DFT results

r2SCAN+U predicts that F$_{11}$Mn$_5$O (P1) has an E$_{form}$ of -2.71 eV per atom. r2SCAN meta-GGA predicts that PdRuY$_2$ (P4/mmm) has an E$_{form}$ of -0.62 eV per atom. r2SCAN meta-GGA predicts that C$_{12}$Cr$_8$La$_{21}$Sb$_7$ (Fm$\bar{3}$m) has an E$_{form}$ of -0.68 eV per atom. r2SCAN+rVV10 gives La3Te (Pnma) an E$_{form}$ of -0.90 eV per atom. r2SCAN meta-GGA gives In$_2$MgSc (P4/mmm) an E$_{form}$ of -0.44 eV per atom. r2SCAN meta-GGA gives Ti2Ta2In (I4/mmm) an E$_{form}$ of -0.15 eV per atom. r2SCAN meta-GGA gives Ag$_4$F$_{10}$Hf (I4/m) an E$_{form}$ of -2.17 eV per atom. r2SCAN meta-GGA predicts that SnThZr$_2$ (Cmcm) has an E$_{form}$ of -0.42 eV per atom. r2SCAN meta-GGA gives Ag$_5$La$_4$Y (P4/mmm) an E$_{form}$ of -0.27 eV per atom. r2SCAN meta-GGA predicts that BaLaReN4 (P21/m) has an E$_{form}$ of -1.10 eV per atom. r2SCAN+U predicts that Sr2NiRhO6 (Fm-3m) has an E$_{form}$ of -1.90 eV per atom. r2SCAN+U predicts that CoO$_4$Sr$_2$ (Pmmn) has an E$_{form}$ of -2.27 eV per atom. r2SCAN+rVV10 gives AgBr$_9$Cs$_3$Pb$_2$ (P$\bar{3}$m1) an E$_{form}$ of -1.33 eV per atom. r2SCAN meta-GGA predicts that CdCs$_4$F$_{12}$Mg$_3$ (R$\bar{3}$m) has an E$_{form}$ of -3.32 eV per atom. r2SCAN meta-GGA predicts that Ga$_5$RuSc (P4/mmm) has an E$_{form}$ of -0.48 eV per atom. r2SCAN meta-GGA predicts that In$_2$Mg$_8$Pd (I4/mmm) has an E$_{form}$ of -0.23 eV per atom. r2SCAN meta-GGA gives CaIrSi$_2$Tc (I$\bar{4}$m2) an E$_{form}$ of -0.80 eV per atom. r2SCAN meta-GGA predicts that Ca7Mg2N6 (C2/m) has an E$_{form}$ of -0.88 eV per atom. r2SCAN meta-GGA gives K$_3$LiO$_6$Th$_2$ (C2/m) an E$_{form}$ of -2.80 eV per atom. r2SCAN+rVV10 predicts that C$_6$H$_8$ClNO$_2$ (P$\bar{1}$) has an E$_{form}$ of -0.38 eV per atom. r2SCAN meta-GGA predicts that As$_7$Er$_2$Ni$_{12}$ (P$\bar{6}$) has an E$_{form}$ of -0.56 eV per atom. r2SCAN meta-GGA gives Au$_5$Cu$_2$Pd$_4$ (C2/m) an E$_{form}$ of -0.03 eV per atom. r2SCAN meta-GGA gives La2Ir3AgGa4 (P-4m2) an E$_{form}$ of -0.69 eV per atom. r2SCAN+rVV10 gives C6H15ClN2O (P21) an E$_{form}$ of -0.36 eV per atom. r2SCAN+rVV10 predicts that Bi$_2$MgRa$_2$ (Ibam) has an E$_{form}$ of -0.94 eV per atom. r2SCAN meta-GGA predicts that BGe$_3$Tb$_5$ (P6$_3$/mcm) has an E$_{form}$ of -0.75 eV per atom. r2SCAN meta-GGA predicts that Al$_3$Ca$_2$MgPt$_4$ (P$\bar{4}$m2) has an E$_{form}$ of -1.04 eV per atom. r2SCAN+rVV10 gives CeRb$_2$S$_4$Th (P2/m) an E$_{form}$ of -2.02 eV per atom. r2SCAN meta-GGA predicts that AuPSe$_2$Y$_4$ (P2/m) has an E$_{form}$ of -1.71 eV per atom. r2SCAN+rVV10 gives C10H8Br2Fe (P21) an E$_{form}$ of 0.06 eV per atom. r2SCAN+rVV10 gives AgRhTe$_4$ (P2/m) an E$_{form}$ of -0.24 eV per atom. r2SCAN meta-GGA gives Al$_2$NiV (P4/mmm) an E$_{form}$ of -0.42 eV per atom.